crystal & functional & remark & result \\
\hline
free-standing GaS monolayer with As at the S site & HSE & a charge is only barely stable & stable charge state at midgap Fermi level -1 e; most positive stable charge state 1 e; smallest stable q (signed) -1 e \\
S on Se's site in free-standing monolayer GaSe & rev-vdW-DF2 & - & stable charge state at midgap Fermi level 0.00 e \\
Au_Se point defect in suspended monolayer 2H-MoSe$_{2}$ & rev-vdW-DF2 & - & stable charge state at midgap Fermi level 0.00 e \\
N-site O$_{2}$ substitutional in a freestanding hexagonal BN sheet & rev-vdW-DF2 & - & stable charge state at midgap Fermi level -1 e \\